{"formula": "cubic ordered K0.5Na0.5Ta0.5Nb0.5O3", "sg": "F-43m", "xc": "LAK", "remark": "doubtful: it includes the strain energy of another functional's geometry", "mixing energy relative to K2TaNbO6 and Na2TaNbO6 in the Fm-3m structure [meV atom⁻¹]": 2.301}
{"formula": "K3NaTa2Nb2O12", "sg": "P-4m2", "xc": "DFT-PBEsol", "remark": "doubtful: it includes the strain energy of another functional's geometry", "mixing energy relative to K2TaNbO6 and Na2TaNbO6 in the Fm-3m structure [meV atom⁻¹]": 1.662}
{"formula": "tetragonal ordered K0.25Na0.75Ta0.5Nb0.5O3", "sg": "P-4m2", "xc": "DFT-PBE", "remark": "doubtful: the cell and its end members may not have kept one structure", "mixing energy relative to K2TaNbO6 and Na2TaNbO6 in the Fm-3m structure [meV atom⁻¹]": 0.681}